Computed values

## BaZr4Tc3Sb (Cmmm)
r²SCAN results
net magnetic moment μ: 0.00 μB per atom

## rhombohedral NaLiIn2Te4 (R-3m, no. 166)
the study of doping limits (r2SCAN+rVV10, against HSE06's band edges) results
p-type dopability limit above the valence band edge: 0.35 eV
n-type dopability limit below the conduction-band minimum (CBM): -0.55 eV

## tetragonal Hf4AuH3 (P-4m2, no. 115)
r²SCAN results
density: 13.43 g cm⁻³
ΔE vs. competing phases: 60 meV atom⁻¹
atomisation energy per atom: 4.96 eV per atom
electronic DOS g(E_F): 0.40 per eV per atom

## orthorhombic Sr2CO4 (Pnma, no. 62)
HSE results
theoretical electronic band gap: 7.22 eV

## monoclinic CuGe2P3 (Cc, no. 9)
r²SCAN results
net magnetic moment μ: 0.00 μB per atom

## orthorhombic LiTiSiO4 (C222_1, no. 20), spin-unpolarized
HSE results
V/N: 9.3 Å3/atom

## cubic ordered In0.875Ga0.125P (F-43m, no. 216)
evGW0 results
theoretical electronic band gap: 1.52 eV

## tetragonal ordered Ba0.5Ca0.5 (P4/mmm, no. 123)
r²SCAN results
formation energy per atom: 0.04 eV per atom

## tetragonal Ta2OsIr4Pd (113) surface (P4/mmm, no. 123)
r²SCAN results
surface energy σ: 2.95 J/m2

## triclinic Sr16Bi7PdPtSc7O48 (P1, no. 1)
r2SCANh results
formation energy per atom: -2.54 eV per atom

## orthorhombic Ba(OH)I (Pnma, no. 62)
r2SCAN+rVV10 results
net magnetic moment μ: 0.00 μB per atom

## Ba11Sb4Te5 (Cc)
r2SCAN+rVV10 results
formation energy per atom: -1.68 eV per atom